DFT results

CdZrF6 (Fm-3m, no. 225) (compare: mixture) was studied in DFT-PBE, where its volume in PBE equals 19.55 Å³ per atom and its formation energy in PBE equals -3.177 eV per atom.
alpha-SnTe was studied in optB86b-vdW, where its energy of formation equals -0.30 eV per atom. Experimentally, SnTe (Fm-3m) has a formation enthalpy of -60.7 kJ/mol (298 K).
Within DFT-r2SCAN, Cs3AgFeO4 (C2/c) is found to have a net moment of 0.00 μB per atom.
Hf2Au2Sn (P4_2/mnm, no. 136) was studied in DFT-r2SCAN, where its volume equals 20.0 Å³ per atom.
Within the Bethe-Salpeter equation (on r2SCAN's bands), rock-salt BaS (Fm-3m) is found to have a binding energy of the lowest singlet exciton by the Bethe-Salpeter equation of 0.286 eV, a height of the first bright exciton above the lowest singlet of 20 meV, a total oscillator strength of the first bright exciton of 1.87 per nm³, a best-polarised oscillator strength of the first bright exciton of 1.9 per nm³ and a height of the lowest singlet exciton above the lowest triplet of 41.7 meV.
Within DFT-PBE, Cs3Ac2Cl9 (R3m) is found to have a volume of 42.0 Å³ per atom.
CuCl-IV was studied in DFT-HSE06, where its theoretical band gap equals 2.23 eV. Experimentally, CuCl (phase not stated) has a band gap of 3.4 eV (4.2 K, direct).
orthorhombic CrVO4 (Cmcm) was studied in r2SCAN+U, where its capacity on filling it with Li equals 154 mAh/g, its mean voltage of filling it with Li equals 2.26 V and its largest strain on filling it with Li equals 3.2 %.